{"compound": "Ag2Au", "space_group": "I4/mmm", "method": "r²SCAN", "λ_dip (reflectance) [nm]": 410, "reflectivity at the bottom of the spectral dip [%]": 28}
{"compound": "LaY3Se4", "space_group": "P63/mmc", "method": "r²SCAN+rVV10", "λ_dip (reflectance) [nm]": 400, "reflectivity at the bottom of the spectral dip [%]": 8}
{"compound": "K2LiTlSb2", "space_group": "Ibam", "method": "r²SCAN+rVV10", "λ_dip (reflectance) [nm]": 540, "reflectivity at the bottom of the spectral dip [%]": 30}
{"compound": "MgNi6Si4", "space_group": "P-6m2", "method": "r²SCAN", "λ_dip (reflectance) [nm]": 630, "reflectivity at the bottom of the spectral dip [%]": 46}